{"compound": "TON-type SiO2 with 4 CF2 bridges", "method": "PBE perturbation theory for the electronic part and Born charges, with r2SCAN-D4 force constants", "static permittivity": 3.66}
{"compound": "beryllium zeolitic imidazolate framework with chlorine in the 2-position and nitrogen in the 4,5-positions", "method": "PBE perturbation theory with r2SCAN-D4 force constants", "static permittivity": 2.07}
{"compound": "Mg ZIF with CN at position 2 and H at 4 and 5", "method": "PBE perturbation theory with r2SCAN-D4 force constants", "static permittivity": 2.61}